Simulation summary

NaLiRu2O6 (space group C2); HSE06 (remark: doubtful: it includes the strain energy of another functional's geometry); LiRuO$_3$–NaRuO$_3$ mixing energy (C2/m endmembers as reference) -11.67 meV/atom